First-principles data

According to HSE06 hybrid DFT, the B$_\text{N}$–Mg$_\text{B}$ complex in hexagonal BN (at the measured lattice, charge 0, spin 1/2, about C1 symmetry, nucleus: B with 2 B at 1.60 to 1.61 Å, part of the defect and with the most spin) has a nuclear quadrupole coupling constant of ¹¹B of -5.83 MHz, a η$_{Q}$ of 0.72, a Voronoi spin population of the atom of 0.544 electrons, a PAW-sphere s spin population of the atom of 0.040 electrons and a l = 1 component of the spin population in the atom's PAW sphere of 0.250 electrons. At the r²SCAN on HSE06 geometries level, the B$_\text{Si}$–F$_\text{O}$ complex in zircon-type HfSiO$_{4}$ (charge +1, spin 1/2, about Cs symmetry, nucleus: B with 3 O at 1.35 to 1.43 Å, part of the defect, 1.43 Å from the atom with the most spin) shows a nuclear quadrupole coupling constant of ¹¹B of 3.32 MHz and a Voronoi spin population of the atom of -0.020 electrons.